Within DD-PBE0, fluorine incorporated in place of oxygen in a low-density amorphous InGaZnO$_4$ network (mass density 4.75 g/cm³) (at an O site originally bonded to Ga at 1.82 Å, In at 2.07 Å, In at 2.17 Å) (remark: a learned potential made the glass; not checked against measurements; one site in one model) is found to have a (+1/-1) level's depth below the conduction band minimum of 0.63 eV.